At the MACE-MPA-0 (machine-learned potential) level, NbSrO₂Se in P4/mmm (remark: without LO-TO splitting) shows a highest Γ-point phonon frequency of 367 cm-1.